DFT results

## Nb5W4 (310) in I4/mmm
r²SCAN results
surface energy per unit area: 3.10 J m⁻²

## Pd7Au5 (20-1) in C2/m
r²SCAN results
surface energy per unit area: 1.37 J m⁻²